Q: What does r2SCAN+rVV10 give for cubic Au(111)/trigonal BeF₂(10-10)?
A: The shortest distance across is 2.65 Å and the interface dipole is -0.832 eV.

Q: What does r2SCAN+rVV10 give for P63/mmc Mg(0001) on I-42m Cu2CdGeSe4(001)?
A: The shortest distance across is 2.51 Å and the interface dipole is -0.939 eV.

Task: estimate the r2SCAN+rVV10 result for tetragonal TiAlN₂(001) [rock salt (100)]/trigonal SrMg₂N₂(10-11).
Answer: shortest distance across 1.93 Å and interface dipole 1.90 eV

Q: What does r2SCAN+rVV10 give for cubic LaS(100)/cubic MgO(100)?
A: The shortest distance across is 2.93 Å and the interface dipole is 0.531 eV.

Task: estimate the r2SCAN+rVV10 result for orthorhombic Ag₃Sn(001)/monoclinic NbAs₂(001), lattice match 2.
Answer: shortest distance across 2.68 Å and contact potential 0.409 eV

Task: estimate the r2SCAN+rVV10 result for I23 Bi12GeO20(110) on Fd-3m Si(111).
Answer: shortest distance across 1.65 Å

Task: estimate the r2SCAN+rVV10 result for P4/mbm V3B2(100) on I4/mmm Nd2O2Te(103).
Answer: shortest distance across 1.93 Å and interface dipole 0.655 eV

Task: estimate the r2SCAN+rVV10 result for cubic FeRh(100)/cubic NaBr(100).
Answer: shortest distance across 2.88 Å and interface dipole 1.53 eV